DFT results

| crystal | symmetry | case | method | remark | emission FWHM at 0 K for hole capture in charge state 0 [eV] |
|---|---|---|---|---|---|
| monoclinic HfO2 | P21/c | interstitial Ag, net spin 0 μB at charge +1 and 1 μB at charge 0 | HISS | one charge is never the lowest (negative U); the host also self-traps holes; such values missed their lab check | 0.54 |